{"compound": "AlH₂Br(a) → AlHBr(a) + H(a) on the Mo(110) facet", "method": "r2SCAN+rVV10//rev-vdW-DF2", "remark": "the same calculation in rev-vdW-DF2 missed its lab check", "activation barrier relative to the adsorbed reactant [eV]": 0.02, "ETS relative to the gas-phase reactant [eV]": -3.47}
{"compound": "cubic Ir", "space_group": "Fm-3m, no. 225", "system": "suspended (110)-oriented film, 1.09 nm in thickness,, 8 layers of atoms, upper face decorated with ordered chlorine adatoms (9.5 nm⁻²), J ∥ [001], T = 300 K", "method": "PBEsol + non-self-consistent spin-orbit coupling on rescaled r2SCAN geometries", "remark": "not checked against measurements; functionals differ widely on its moments; the adsorbed atoms are so close that they probably repel and overlap", "ballistic conductance per unit width G/W [G₀/nm]": 13.5, "ballistic conductance per unit cross-sectional area [×10¹⁵ S/m²]": 0.965, "ballistic conductance per unit area normalised by its bulk value": 0.495, "(σ/τ)/(σ/τ)_bulk at equal constant τ": 0.221}
{"compound": "M-phase (P21/c) ZrO₂ (001) film with 6 layers of metal ions and vacuum on both sides", "system": "surface loading of 3 H₂O for every 27 Å² of each face", "method": "r2SCAN on r2SCAN+rVV10 geometries", "remark": "not checked against measurements", "relative energy ΔE taking the bulk m-phase (P21/c) and isolated H₂O at 0 K as zero [meV per cation]": -131.1}
{"compound": "N₂ on the mixed nitrogen/titanium-terminated TiN (100) surface", "method": "optB88-vdW//rev-vdW-DF2", "remark": "the same calculation in rev-vdW-DF2 missed its lab check", "adsorption energy ΔE_ads (exothermic negative) [eV]": -0.52, "formation energy relative to NH₃(g) and H₂(g) [eV]": 1.03}
{"compound": "Rh", "space_group": "Fm-3m", "system": "free-standing 0.88 nm thick (111) film, 4 atomic layers, 300 K, current along [10-1]", "method": "r²SCAN", "remark": "not checked against measurements; its moments are unsure", "width-normalised ballistic conductance for a chemical potential shift of -0.2 eV [G₀/nm]": 22.9, "width-normalised ballistic conductance for a chemical potential shift of -0.1 eV [G₀/nm]": 22.5, "width-normalised ballistic conductance for a chemical potential shift of +0.1 eV [G₀/nm]": 20.4, "width-normalised ballistic conductance for a chemical potential shift of +0.2 eV [G₀/nm]": 20.1}
{"compound": "H2 adsorbed on bare α-Al2O3(0001)", "system": "coverage 0.73 per nm², intact", "method": "r2SCAN+rVV10", "shortest H_ads–Al_surf bond distance [Å]": 2.10, "largest change in hydrogen-hydrogen bond length on adsorption [Å]": 0.014}
{"compound": "clean (0001) surface of ruthenium", "system": "reaction MoCl5 → MoCl4* + Cl* at a full inhibitor layer of acetylacetone (enol) (bound by Hacac → C5H7O2* + ½ H2; 2.5 per nm²), 1.57 nm² surface unit cell", "method": "optB88-vdW//r2SCAN+rVV10", "remark": "not checked against measurements; the inhibitors move aside, over an unknown barrier", "ΔEr for forming the adsorbed products from the non-interacting reactants [eV]": -3.94}
{"compound": "amorphous In-Ga-Zn oxide (In:Ga:Zn = 4:2:3)", "system": "Ga atom (bonded to 4 O; 3.83 Å from the defect) at interstitial H (charge +1; as a hydroxyl; nearest metals Zn at 2.5 Å, Zn at 2.5 Å, In at 2.5 Å, Ga at 2.8 Å and Ga at 2.8 Å)", "method": "HSE06 on r2SCAN geometries", "remark": "such values missed their lab check; a learned potential made the glass", "NQCC C_Q for Ga-71 [MHz]": 20.0}